First-principles data

crystal; symmetry; system; theory; remark; result
monoclinic Sb6S2Se2Te5; No. 12; nanosheet, 2 layers; HSE06+D3(BJ); -; calculated minimum direct band gap 0.881 eV
Nb3Fe; P4/mmm; -; OFR2; -; magnetic moment per atom 0.13 μ_B/atom
tetragonal CoNi3Cu2; No. 99; (110) face, 3.5 Å film; DFT (PBEsol); doubtful; spin polarisation of the electronic states near the Fermi level -68.18 %
hexagonal TaSn2; No. 180; -; MACE-MPA-0 (machine-learned potential); -; formation energy from the elements 0.11 eV/atom
hexagonal ZrSeTe; No. 186; nanosheet, 3 layers; rVV10; -; DOS within ~0.2 eV of E_F 0.259 states/eV per atom
monoclinic RhMnSe4; No. 10; nanosheet, 1 layer; PBEsol+DMFT; -; "largest paramagnetic-state d-shell local moment at long times 3.097 μB; largest unscreened (instantaneous) d-shell local moment 3.341 μB"
tetragonal Fe4Pt5Ni; No. 123; (101) face, 10.6 Å film; hybrid DFT (HSE06); -; workfunction 4.52 eV
hexagonal Ti5Ge3; No. 193; Au_Ti defect (15-fold site), 1 in 20; optB88-vdW; doubtful: it includes the strain energy of another functional's geometry; substitution energy E_sub 1.17 eV
monoclinic TiGa2F8; No. 12; (010) face, 10.3 Å film; r²SCAN+SOC; doubtful: it includes the strain energy of another functional's geometry; surface energy per unit area 0.41 J/m^2
Hf4Ru7Ge6; Im-3m; neutral Ru-on-Hf antisite, 34-atom cell, from the pure elements; DFT (r2SCAN); -; formation energy E_f 3.98 eV
Ca2Al3; Fdd2; (100) surface, 12.7 Å film; hybrid DFT (HSE06); -; calculated E_gap 0.00 eV
gamma-WO3; -; Pb_W defect (site 2 of 2), 1 in 8; BEEF-vdW; doubtful: it includes the strain energy of another functional's geometry; substitution energy E_sub 9.22 eV
Nb2WMo2S10; Cm; sheet, 1 layer; HSEsol; -; calculated E_gap 0.00 eV
wurtz-stannite Ag2HgGeS4; Pmn21; -; DFT (PBEsol); -; median energy of optical transitions 3.949 eV
tetragonal Ag3Cu7; No. 99; (110) face, 3.9 Å film; DFT (r2SCAN); -; surface energy per unit area 1.38 J/m^2
MgAuZn2; I4/mmm; Cd substituting for Zn, 1 in 16; r²SCAN+SOC; doubtful: it includes the strain energy of another functional's geometry; substitution energy E_sub 0.27 eV
cubic PtPdAuBi; No. 216; Pb_Bi defect, 1 in 8; DFT (PBEsol); doubtful; DOS within ~0.4 eV of E_F 0.410 states/eV per atom
hexagonal YIr3AlB; No. 194; -; DFT (PBEsol); -; "DOS within ~0.4 eV of E_F 0.472 states/eV per atom; Hill shear modulus 106.2 GPa; Hill Young's modulus E_H 274.0 GPa; maximum phonon frequency at Γ (simulation cell) 569.5 cm-1; Hill-averaged Poisson ratio 0.290; isotropic aggregate V_P 5.272 km/s"
tetragonal Mg2CdZn2Te5; No. 119; -; DFT-LDA; doubtful: it includes the strain energy of another functional's geometry; formation energy from the elements -0.53 eV/atom
tetragonal BaNiAuP; No. 129; (100) face, 3.9 Å film; HISS; -; VBM depth below vacuum 4.86 eV
trigonal MgCd2SSe2; No. 156; Bi_Se defect (next to 3 Cd and 3 Mg), 1 in 18; DFT-LDA; doubtful: it includes the strain energy of another functional's geometry; substitution energy E_sub 3.00 eV
monoclinic Ga2AlBAs4; No. 8; -; PET-OMat-S (machine-learned potential); -; formation energy from the elements -0.18 eV/atom
cubic Mg3Ga; No. 221; (111) face, 10.0 Å film; DFT (r2SCAN); -; calculated E_gap 0.00 eV
tetragonal Mg4Y5Ag; No. 123; La_Y defect (site 3 of 3), 1 in 20; hybrid DFT (HSE06); -; DOS within ~0.4 eV of E_F 0.787 states/eV per atom